DFT results

organosilicate glass (SiCOH) with CH3/Si = 2/3 (Si27C18O45H54 model), one Xe atom by r2SCAN+rVV10 (remark: not checked against measurements; the glass is a bond-switching model; in some cells the top is approximate, as no saddle converged, or one of the path's saddles is unconfirmed, so the barrier may be too low, or a lower path may be missing) → median of ETS − E_gas for permeation over 5 cells (TS: highest point of the easiest path through the glass, gas: free-gas reference state) 0.41 eV, zero-point-corrected permeation barrier (maximum along the most favorable pathway through the glass, referenced to the isolated gas-phase species, median of 5 simulation cells) 0.42 eV, diffusion energy barrier ΔE_diff (top of the easiest pathway through the glass, with the lowest-energy site as zero), median value for 5 cells 0.67 eV, median ZPE-corrected diffusion barrier over 5 cells, from the most stable site to the highest point of the easiest path through the amorphous network 0.67 eV
amorphous SiO2, one N2 molecule by PBE0-D3(BJ) on r2SCAN+rVV10 geometries (remark: not checked against measurements; a learned potential made the glass) → median of ETS − E_gas for permeation over 5 cells (TS: highest point of the easiest path through the glass, gas: free-gas reference state) 0.89 eV, diffusion energy barrier ΔE_diff (top of the easiest pathway through the glass, with the lowest-energy site as zero), median value for 5 cells 1.16 eV
H-free amorphous silicon oxycarbide with 9 at.% C (Si42C10O64 model), one N2 molecule, at one cell's bottleneck, in a ring of 9 Si and 9 O atoms, centred 2.44 Å from the nearest atom of the undisturbed glass, closest contact N to O 2.56 Å by PBE0-D3(BJ) on r2SCAN+rVV10 geometries (remark: not checked against measurements; the glass is a bond-switching model; for the intact gas, which may also react with the glass) → Ea for permeation (highest transition state on the easiest route through the glass vs. the free gas) 0.32 eV, diffusion energy barrier ΔE_diff (top of the easiest pathway through the glass, with the lowest-energy site as zero) 0.62 eV
amorphous SiBCN with 8 at.% H (Si28B24N54C8H10 model), one Kr atom, at one cell's bottleneck, in a ring of 5 Si, 2 B, 2 C and 5 N atoms, centred 1.85 Å from the nearest atom of the undisturbed glass, closest contact Kr to B 2.52 Å by PBE0-D3(BJ) on r2SCAN+rVV10 geometries (remark: not checked against measurements; the glass is a bond-switching model) → Ea for permeation (highest transition state on the easiest route through the glass vs. the free gas) 1.82 eV, diffusion energy barrier ΔE_diff (top of the easiest pathway through the glass, with the lowest-energy site as zero) 2.25 eV
organosilica glass (SiCOH) with Si:CH3 = 3:1 (model composition Si30C10O55H30), one triplet O2 molecule, at one cell's bottleneck, centred 1.83 Å from the nearest atom of the undisturbed glass, closest contact O to H 2.46 Å by rev-vdW-DF2 on r2SCAN+rVV10 geometries (remark: not checked against measurements; the glass is a bond-switching model; the search can miss sites where the gas takes an electron or reacts) → Ea for permeation (highest transition state on the easiest route through the glass vs. the free gas) 0.02 eV, diffusion energy barrier ΔE_diff (top of the easiest pathway through the glass, with the lowest-energy site as zero) 0.20 eV